First-principles data

Crystal	System	Functional	Remark	Em (hop into adjacent W vacancy) [eV]
Ir atom occupying an W site in amorphous W2N	mean of the per-site values	RPBE on r²SCAN geometries	not checked against measurements; a learned potential made the glass; some hops end in hardly any well; sites were chosen for an easy hop of the host's atom	1.61